{"compound": "Y₅Zn₂", "space_group": "C2/c, monoclinic", "method": "r2SCAN", "density of states at the Fermi level [per eV per atom]": 0.65}
{"compound": "Ba₂MnSi₂O₇", "space_group": "C2/c, monoclinic", "method": "r2SCAN+U", "average QTAIM charge of Ba [e]": 1.65, "average QTAIM charge of Mn [e]": 1.50, "average QTAIM charge of Si [e]": 3.30, "average QTAIM charge of O [e]": -1.63}